Calculated properties

Q: What does DFT-PBE give for beta-manganese(IV) oxide (under biaxial strain of -1.5% in the (100) plane, other dimensions fixed)?
A: The net magnetization is 0.00 μB/atom.

Q: What does DFT-PBE give for tetragonal Sc6Co7Tl16 [I4/mmm]?
A: The net magnetization is 0.03 μB/atom.

Q: What does LAK give for manganese metagermanate ilmenite (pressurized to 20 GPa)?
A: The net magnetization is 0.00 μB/atom.

Q: What does revPBE give for tetragonal MnZn3 [P4/mmm]?
A: The net magnetization is 0.00 μB/atom.

Q: What does DFT-r2SCAN give for MnFeV2O6 [R3]?
A: The net magnetization is 1.27 μB/atom.

Q: What does RPBE give for tetragonal BaFe2PbO6 [P4/mmm]?
A: The net magnetization is 0.72 μB/atom.

Task: estimate the DFT-r2SCAN result for double perovskite barium nickel tungstate.
Answer: net magnetization 0.00 μB/atom

Q: What does LAK give for rhombohedral Cr3MnSi4 [R3] (biaxial ε∥ = +0.8%, (0001) plane) (remark: doubtful)?
A: The net magnetization is 0.75 μB/atom.

Q: What does DFT-PBEsol give for tetragonal NiCoAl2 [P4/mmm] (fixed RuCoAl2 cell)?
A: The net magnetization is 0.13 μB/atom.

Task: estimate the DFT-r2SCAN result for orthorhombic Sr3Ti2CrO9 [Cmmm].
Answer: net magnetization 0.13 μB/atom

Task: estimate the AM05 result for L12 FePd3 [Pm-3m].
Answer: net magnetization 1.09 μB/atom
When it is measured, the saturation moment per atom is 1.06 μB (Cu3Au type, 300 K).

Task: estimate the TPSS result for orthorhombic MnPdPt2Ni4 [Pmm2].
Answer: net magnetization 0.91 μB/atom

Task: estimate the DFT-PBEsol result for RuCoPtNi [Pmmm].
Answer: net magnetization 0.80 μB/atom

Q: What does DFT-PBEsol give for rhombohedral Ba3RuMn2O9 [R3m]?
A: The net magnetization is 0.13 μB/atom.

Task: estimate the DFT-r2SCAN result for tetragonal NaZnCoF6 [P42nm].
Answer: net magnetization 0.45 μB/atom

Task: estimate the DFT-r2SCAN result for monoclinic RuIrCo2 [C2/m] (ε_[010] = +1.6%, uniaxial).
Answer: net magnetization 1.36 μB/atom